Calculated properties

[rev-vdW-DF2] SiO2(101) (α-cristobalite, 4.9 single silanols/nm²), band of the O-H stretch of weakly hydrogen-bonded OH bonded to Si (the lower in wavenumber of 2 such; 2 modes per cell) at the reacting site before the step O-H* + HfCl4 → O-HfCl3* + HCl, in-plane cell area of 1.6 nm²: avg. bond length (stretching bonds) = 0.981 Å